## Co$_2$HfSi$_2$ [No. 139], +1.2% shear strain between [100] and [001]
HISS results
remark: without LO-TO splitting
highest-frequency Γ mode without LO–TO splitting: 542 cm⁻¹

## BaSr$_2$MgTe$_4$ [No. 10]
MACE-MPA-0 (machine-learned potential) results
remark: without LO-TO splitting
highest-frequency Γ mode without LO–TO splitting: 163 cm⁻¹

## InSbSeTe$_2$ [No. 12], +1% uniaxial strain along [010]
r2SCAN+D3(BJ) results
remark: without LO-TO splitting
highest-frequency Γ mode without LO–TO splitting: 184 cm⁻¹

## Fr$_2$CuAgTiS$_4$ [No. 21], -1% uniaxial strain along [010]
DFT-r2SCAN results
remark: without LO-TO splitting
highest-frequency Γ mode without LO–TO splitting: 420 cm⁻¹